First-principles data

We ran rev-vdW-DF2 on the CN adsorbate on Ir(100) and found that its minimum bond length from adsorbed-species carbon to surface iridium is 2.01 Å, its minimum bond length from adsorbed-species nitrogen to surface iridium is 2.09 Å and its C-N bond length of the adsorbed species is 1.30 Å.